Simulation summary

| Compound | Space group | Case | Functional | Hole mass (harmonic mean over directions) [m_e] |
|---|---|---|---|---|
| KBr | Fm-3m, #225 | same cell size and shape as RbBr | PBE+SOC | 1.498 |